Simulation summary

Compound & Symmetry & Method & Mixing enthalpy with respect to P-31m AlSiO3 and P-31m AlSiS3 [meV/atom] \\
\hline
Al2Si2SO5 & Cm, #8 & vdW-DF3-opt1 & 64.27 \\